Computed values

formula & space group & system & functional & result \\
\hline
Y$_7$Sc$_7$TeSe$_{13}$ & R3 & - & DFT (LDA) & density of electronic states g(E) within roughly 0.4 eV on either side of the Fermi level 0.583 states/eV per atom \\
Be$_6$NiZn(11$\bar{2}$0) slab & R$\bar{3}$m & film 5.5 angstroms in thickness & DFT-HSE06 & density of electronic states g(E) within roughly 0.2 eV on either side of the Fermi level 0.287 states/eV per atom \\